Simulation summary

Q: What does r2SCAN+rVV10 give for CsC6HO4Cl2·2H2O [P21/c, No. 14]?
A: The elastic tensor component C11 is 55.8 GPa, the elastic tensor component C12 is 10.4 GPa, the elastic tensor component C13 is 23.3 GPa, the elastic tensor component C22 is 20.0 GPa, the elastic tensor component C23 is 9.4 GPa and the elastic tensor component C33 is 48.5 GPa.

Task: estimate the r²SCAN result for MgRhB [P6222, No. 180].
Answer: perceptual lightness L* 76, redness (a*) -2, color parameter b* 4 and chroma in the CIE L*a*b* colour space 4